Computed values

According to rVV10, a free-standing 2D crystal of ZrNb2Te6 [No. 12] (1 ML) has an energy of formation of -0.4 eV/atom.
At the DFT-r2SCAN level, the neutral Vac(S) defect (site 2 of 5) in Mo3VS5Se3 [No. 156] (36 atoms/cell) shows a density of states within about 0.4 eV of the Fermi level of 0.164 states/eV per atom, a spin polarisation near the Fermi level of -30.31 %, a net spin moment of the cell of 2.857 μB and a largest spin moment on one atom of 0.953 μB.
At the DFT-HSE06 level, a (100)-oriented slab of Hf2IrSi2 (with a thickness of about 8 Å, orientation given in the ordered crystal's own axes) shows a calculated band gap of 0.0 eV.
At the TM level, the Bi(Ti) defect (8-fold site) in Ti5Sn3 [No. 193] (1/20 substitution) (remark: doubtful: it includes the strain energy of another functional's geometry) shows a substitution energy of 3.2 eV.